Calculated properties

compound  symmetry  system  method  remark  result
Sc4CuC2Sb  P-6m2  neutral vacancy on the Sc sublattice (V(Sc)) (site 2 of 2), 32-atom cell, μi = μi(pure element)  HSE  doubtful: it includes the strain energy of another functional's geometry  formation energy 3.32 eV
CaNi4Sn2  I4/mcm  (101) slab, 10.9 Å thick  GGA-PBEsol  -  surface energy 1.44 J/m²